Within r²SCAN, LaPd₆Te₂ in No. 107 is found to have an interband ε2 (3 eV) of 12 and an interband ε2 (5 eV) of 7.6.